DFT results

With r²SCAN, we obtain for the (101) surface of La3AlC (Imma) a surface energy per unit area of 0.76 J/m². Calculations on the (112) face of titanium diboride (TiB$_2$) (I4$_1$/amd) with GGA-PBEsol yield a surface energy per unit area of 3.51 J/m².